Zn4P2Sb3As3 (P1) was studied in r²SCAN, where its density of states within about 0.4 eV of the Fermi energy equals 0.095 states/eV per atom and its mixing enthalpy with respect to Cmc21 Zn2PSb3 and Cmc21 Zn2PAs3 equals -4.106 meV/atom. Within GGA-PBEsol, Br substituting for S (5-fold site) in Sc3S4 (P-1) (1 in 16) is found to have a density of states within about 0.4 eV of the Fermi energy of 0.344 states/eV per atom. Within GGA-PBEsol, Fr2ZnCdAs2 (Amm2) is found to have a cell volume per atom of 33 Å^3/atom. Arsenic on the tellurium site (site 6 of 7) in Mo3VSeTe7 (P3m1) (1 in 21) was studied in SevenNet-0 (machine-learned potential) (remark: doubtful: it includes the strain energy of another functional's geometry), where its energy of substitution equals 0.3 eV. Within HSE03, N substituting for C in Cr23C6 (Fm-3m) (1 in 6) is found to have a density of states within about 0.4 eV of the Fermi energy of 0.597 states/eV per atom. PbSnTeS (Pmmm) was studied in GGA-PBEsol, where its K0 equals 52 GPa. Within HSEsol, the (1 0 1) surface plane of MnAu4Ag (P4/mmm) (9.4 Å film) (remark: not the ground state) is found to have an E_vac − EF of 4.7 eV. Within HSE12s, the (10-10) surface of Zr2V3Ir (P63/mmc) (8.9 Å film) is found to have a density of states within about 0.2 eV of the Fermi energy of 0.881 states/eV per atom. Within GGA-PBEsol, the (001) surface of CrCo (Pmma) (8.6 Å film) is found to have a surface energy γ of 3.4 J m-2. Within r²SCAN, a neutral selenium monovacancy (next to 1 Cd and 3 Mg) in Mg2Cd5Se2Te5 (Cm) (42-atom cell) is found to have an avg. 1NN radial relaxation around the defect (+ outward, − inward) of 0.023 Å and a maximum atomic displacement in the host lattice of 0.941 Å. Ga5N4P (R3m) was studied in mTASK, where its density of states within about 0.4 eV of the Fermi energy equals 0.034 states/eV per atom. O substituting for C (site 2 of 2) in Zr5C4N (C2/m) (1 in 12) was studied in r²SCAN, where its density of states within about 0.4 eV of the Fermi energy equals 0.204 states/eV per atom. Within MACE-MPA-0 (machine-learned potential), Sc5CoAg4 (P4/mmm) is found to have a ΔHf of -0.3 eV/atom. Within GGA-PBEsol, Y2Cu2O2SeS (Imma) is found to have a theoretical energy gap of 1.4 eV. Within LDA, a neutral Si vacancy in Sr2SiS4 (Ama2) (28-atom cell, from the pure elements) (remark: doubtful: it includes the strain energy of another functional's geometry) is found to have a formation energy E_f of 4.7 eV. Within GGA-PBEsol, MgNbPt2 (P4/mmm) is found to have a K0 of 177 GPa.